Computed values

r2SCAN gives Al2Si4Ta3 in C2 a density of electronic states at ε_F of 0.16 per eV per atom.
r²SCAN+rVV10 predicts that Na2CuPuCl8 in P-1 has a total magnetic moment per atom of 0.2 μB/atom.
r²SCAN+U predicts that Cl3FPu2 in C2/m has a total magnetic moment per atom of 0.0 μB/atom.
r2SCAN gives Ca3Er2N6Pu in C2/m a m_e* along b of 4.4 m_e, an electron effective mass m_e* at 4° from the (001) normal of 5.6 m_e and an electron mass 4° off the a-axis of 10 m_e.
HSE06 predicts that cubic perovskite CsI3Pb has a calculated min. direct gap of 1.76 eV, a calculated band-gap energy (incl. SOC) of 0.40 eV and a calculated minimum vertical band gap in the presence of SOC of 0.40 eV.
r2SCAN predicts that Mg2NbRh3 in P-3m1 has a Nb 4d PDOS at E_F (states/eV/Nb atom) of 0.37 and a Rh 4d PDOS at E_F (states/eV/Rh atom) of 0.16.
r2SCAN predicts that Pd5SiZr in P4/mmm has a 400–700 nm absorption cross section per volume of a sphere in water in the small-particle limit of 10 μm²/μm³ and a 700–1350 nm absorption cross section per volume of a sphere in water in the small-particle limit of 2.7 μm²/μm³.
r2SCAN predicts that Al4GeS4 in Pa-3 has a VBM-referenced center of mass of the occupied S 3p partial DOS of -3.08 eV.
r2SCAN gives Ca3YS4 in Pmmm a Drude plasma frequency of 3.33 eV, an rms electron group velocity at E_F of 6.28 ×10⁵ m/s, a figure of merit ρ_0λ of 28.6 ×10⁻¹⁶ Ω m², a minimum plasma energy ħω_p of 2.95 eV, a Drude plasma energy (maximum over directions) of 3.58 eV and an electrical resistivity times electron mean free path (ρ·λ) for transport along the best axis of 25.5 ×10⁻¹⁶ Ω m².
r2SCAN gives EuMnS3Tl in P2_1/m a Tl 6s PDOS at E_F (states/eV/Tl atom) of 0.009, a Tl 6p PDOS at E_F (states/eV/Tl atom) of 0.026, a Eu 5d PDOS at E_F (states/eV/Eu atom) of 0.042, a Eu 4f PDOS at E_F (states/eV/Eu atom) of 2.51, a Mn 3d PDOS at E_F (states/eV/Mn atom) of 0.16 and a S 3p PDOS at E_F (states/eV/S atom) of 0.14.
r2SCAN predicts that Y3CoSi2 in Pnma has an atomic volume of 22 Å^3/atom.
r2SCAN predicts that AgGa3Sr2 in Pmm2 has a Drude plasma frequency of 3.34 eV, an rms electron group velocity at E_F of 6.26 ×10⁵ m/s, a figure of merit ρ_0λ of 30.4 ×10⁻¹⁶ Ω m², a minimum plasma energy ħω_p of 2.18 eV, a Drude plasma energy (maximum over directions) of 3.83 eV and an electrical resistivity times electron mean free path (ρ·λ) for transport along the best axis of 21.5 ×10⁻¹⁶ Ω m².